First-principles data

NaSb2NbO6 [P4mm], at 4 GPa; PBE+D3(BJ); hole eff. mass (directional harmonic avg.): 1.013 m0
Cd2SSe [P-4m2]; PBE; calculated smallest valence-to-conduction band gap at the same k-point: 0.691 eV